Simulation summary

Calculations on SiC (space group Cm) with TM yield a density of states within about 0.4 eV of the Fermi level of 0.077 states/eV per atom.

Calculations on O at the F position (OF) in elpasolite Rb2NaTiF6 (1-in-24 replacement) with r²SCAN (remark: doubtful: the cells may differ in a second way, such as a distortion that only some of them made, so their differences needn't come from the stated change) yield a substitution energy of -0.71 eV.

Calculations on Si2 Ti3 (space group P4/mbm) with vdW-DF yield a computed band gap of 0.00 eV.

Calculations on the (110) surface of HfPdCuGa (space group F-43m) (6.6 Å film) with LDA yield a density of states within about 0.2 eV of the Fermi level of 0.629 states/eV per atom.